Computed values

Within DFT (r2SCAN), a (111)-oriented surface of AuCu3-type UIr3 (slab thickness = 6.9 Å) is found to have a D(E) averaged from about 0.2 eV below to about 0.2 eV above EF of 1.153 states/eV per atom.
Within hybrid DFT (HSE06), Bi substituting for Mg (site 1 of 3) in Mg3Sc2SiO8 in Cm (1 in 6) is found to have a substitution energy of 6.47 eV.
Within DFT (r2SCAN), a (100)-oriented surface of Ti2NbZn in I4/mmm (slab thickness = 7.9 Å) is found to have a surface energy per unit area of 2.01 J m⁻².
Within HISS, a sheet of ScSeCl in Pmmn (1 layer) is found to have a calculated lowest direct band-gap energy E_dir of 2.975 eV and a hole effective mass (harmonic mean over directions) of 0.360 m₀.
Within r2SCAN+rVV10, Cd replacing Mg (CdMg) in MgCuIn4 in I4/mcm (1 of 4 replaced) is found to have a D(E) averaged from about 0.4 eV below to about 0.4 eV above EF of 0.278 states/eV per atom.
Within r2SCAN+SOC, SrSnS2F in P4/nmm is found to have a ΔHf of -1.98 eV/atom.
Ag replacing Hg (AgHg) in ThHg3 in P63/mmc (1 of 18 replaced) was studied in DFT (PBEsol), where its D(E) averaged from about 0.4 eV below to about 0.4 eV above EF equals 0.618 states/eV per atom.
W3MoGe2Si6 in C2/m was studied in DFT (r2SCAN), where its unit cell dimension a equals 8.533 Å, its b-axis length equals 3.237 Å, its unit-cell edge length c equals 12.53 Å and its lattice angle β of the conventional cell equals 106.8 degrees.
A (100)-oriented surface of Ti2TaAl9 in C2/m (slab thickness = 13.7 Å) was studied in DFT (r2SCAN), where its work function Φ equals 4.33 eV.
A (110)-oriented surface of La8Ag2Al in C2/m (slab thickness = 9.8 Å) was studied in BLYP, where its D(E) averaged from about 0.2 eV below to about 0.2 eV above EF equals 1.374 states/eV per atom.
Within DFT (PBEsol), FeRhCo2 in I-4m2 is found to have a B0 of 177 GPa.
Within r2SCAN+rVV10+SOC, Pb replacing Al (PbAl) in In3AlPAs3 in Pm (1 of 4 replaced) (remark: doubtful: it includes the strain energy of another functional's geometry) is found to have a substitution energy of 1.85 eV.